Computed values

[PBE+D2] trigonal Se, at a pressure of 1.5 GPa (remark: doubtful: it includes the strain energy of another functional's geometry): enthalpy with the P3121 phase taken as zero = -0.03 meV per atom
[GGA-PBE] SiO2 in No. 141, at a pressure of 9 GPa (remark: doubtful: it includes the strain energy of another functional's geometry): enthalpy with the P3121 phase taken as zero = 28.54 meV per atom
[PET-OMat-S+D3(BJ) (machine-learned potential)] BPO4 in No. 82, at a pressure of 15 GPa: enthalpy with the P3121 phase taken as zero = 23.80 meV per atom